ZrIrNiAl [F-43m], Zn-for-Al substitution, substitution level 1/8 by PET-OMat-S (machine-learned potential) -> substitution energy 0.8 eV
Cu2HgSiS3Te [Cm], Sb-for-Si substitution, substitution level 1/4 by SCAN+rVV10 (remark: doubtful: it includes the strain energy of another functional's geometry) -> substitution energy 1.9 eV
Pt3In2 [P63/mmc], Mg-for-In substitution (site 1 of 3), substitution level 1/16 by PET-MAD-S 1.6 (machine-learned potential) -> substitution energy -0.5 eV
CsMnAs [P4/nmm], Al-for-Mn substitution, substitution level 1/8 by LDA (remark: doubtful: it includes the strain energy of another functional's geometry) -> substitution energy -0.5 eV
HfIr2Zn [Fm-3m], Li-for-Zn substitution, substitution level 1/8 by r2SCAN+SOC -> substitution energy 0.1 eV
NbPd9Ag2 [P4/mmm], Cd substituting for Ag, 1 in 4 by PET-OMAD-S (machine-learned potential) -> substitution energy -1.0 eV
Ta2AgCuAl2 [Pm], W-for-Ta substitution (next to 2 Ag, 7 Al, 3 Cu and 4 Ta), substitution level 1/12 by r2SCAN -> substitution energy 0.6 eV
HfSnS3Se [Imm2], Br-for-S substitution (site 1 of 3), substitution level 1/12 by HSE06 (remark: doubtful: it includes the strain energy of another functional's geometry) -> substitution energy -0.4 eV
Pd3Ag13 [Amm2], Pt-for-Ag substitution (site 4 of 7), substitution level 1/26 by HSE06 (remark: doubtful: it includes the strain energy of another functional's geometry) -> substitution energy -0.1 eV
NiSi (nickel monosilicide) [Pmmn], Mg-for-Ni substitution, substitution level 1/16 by r2SCAN+rVV10 -> substitution energy 2.8 eV
TiSn3S8 [P-3m1], N-for-S substitution (site 3 of 4), substitution level 1/24 by LDA (remark: doubtful: it includes the strain energy of another functional's geometry) -> substitution energy 2.4 eV
Ga2Se5 [I4/m], Zn substituting for Ga, 1 in 8 by LDA (remark: doubtful: it includes the strain energy of another functional's geometry) -> substitution energy 1.0 eV
Nb2VCN2 [P3m1], S-for-C substitution (6-fold site), substitution level 1/8 by HSE06 -> substitution energy 1.5 eV
Ca3ZnO [R-3m], Al-for-Zn substitution, substitution level 1/7 by r2SCAN+rVV10 -> substitution energy -0.4 eV
Ca2AgAl7 [C222], Cd-for-Al substitution (site 4 of 5), substitution level 1/21 by PBEsol -> substitution energy 0.0 eV
rhombohedral perovskite BiAlO3, Au-for-Al substitution, substitution level 1/8 by r2SCAN+D3(BJ) -> substitution energy 10.7 eV
PtSSe, As substituting for Se (site 2 of 3) in a sheet, 1 in 9 by PBEsol -> substitution energy 1.1 eV
Au6In [P4/mmm], Mg-for-In substitution, substitution level 1/4 by PBEsol -> substitution energy -1.2 eV
CaAu2In [Fm-3m], Ga-for-Au substitution, substitution level 1/16 by PET-OMAD-S (machine-learned potential) -> substitution energy 0.4 eV
MgSc2Ru4Al [P4/mmm], Si-for-Al substitution, substitution level 1/4 by PBEsol -> substitution energy -0.7 eV
CdCN2 [R-3m], Mn substituting for Cd, 1 in 13 by LDA (remark: doubtful: it includes the strain energy of another functional's geometry) -> substitution energy 0.4 eV
LiLa2FeO6 [R-3], P substituting for Fe, 1 in 4 by MS0 (remark: not the ground state; doubtful: it includes the strain energy of another functional's geometry) -> substitution energy -3.3 eV
Sc2Pd4ZnIn [R-3m], Hf-for-Sc substitution, substitution level 1/8 by r2SCAN -> substitution energy 0.5 eV
ZrTi2H4 [Fd-3m], Sn-for-Ti substitution, substitution level 1/16 by vdW-DF3-opt1 (remark: doubtful: it includes the strain energy of another functional's geometry) -> substitution energy -0.7 eV